We ran rev-vdW-DF2//r2SCAN+rVV10 on the reaction O-H* + SiH(NMe2)3 → O-Si(NMe2)3* + H2 (SiH(NMe2)3 = tris(dimethylamino)silane) on amorphous SiO2 with 4.1 OH per nm² (1.45 nm² cell) (remark: r2SCAN+rVV10 missed its lab check on barriers; one patch of a glass that a learned potential made; the slab has a lower form) and found that its surface reaction barrier starting from the adsorbed state is 1.42 eV and its energy of the transition state with respect to the separated reactants is 0.22 eV.
We ran r2SCAN+rVV10//rev-vdW-DF2 on the reaction CH3CH2OH* + F* → CH3CH2O* + HF* on Mo(110) precovered with 10.7 F per nm² (cell cross-section 1.12 nm^2) (remark: the same calculation in rev-vdW-DF2 missed its lab check on clean surfaces' barriers; an adsorbed state may be short-lived; the layer has a lower arrangement that the search missed) and found that its reverse barrier height, E_b,rev, from products at infinite separation on the surface is 0.84 eV.
When the reaction N-SiCl3* + H → N-SiCl2* + HCl (ligand's removal by a hydrogen atom; following N-H* + SiCl4 → N-SiCl3* + HCl; the grafted Si is bonded to one NH of the surface) on β-Si3N4(0001) surface with 6.0 NH2/nm² and 6.0 NH/nm² (periodic surface cell, 1.50 nm²) is calculated with ωB97M-V//r2SCAN+rVV10 with a CCSD(T) cluster correction (remark: not checked against measurements; a lower path may exist), the barrier height referenced to the adsorbed state is 0.85 eV, the E_TS − E(separated reactants) is 0.88 eV, the activation energy of the reverse reaction starting from the adsorbed products is 0.71 eV and the overall activation energy, largest rise from any state to a later one, with desorption included is 0.88 eV.
We ran LAK on r2SCAN geometries on an O atom (bonded to 3 In; 3.32 Å from the defect) at an O vacancy (charge +2; the missing O was bonded to 4 In; nearest metals In at 2.2 Å, In at 2.3 Å, In at 2.3 Å, In at 2.7 Å and In at 3.6 Å) in amorphous In2O3 (remark: such values missed their lab check; a learned potential made the glass; includes a lasting rearrangement of the glass) and found that its nuclear quadrupole coupling constant C_Q of ¹⁷O is 4.56 MHz.